DFT results

Formula & Symmetry & Theory & Result \\
\hline
hexagonal SiAs & P63/mmc & r2SCAN+rVV10 & magnetic moment per atom 0.0 Bohr magnetons per atom \\
SrCaLaBiO6 & Pc & r2SCAN+rVV10 & incompressibility 123 GPa \\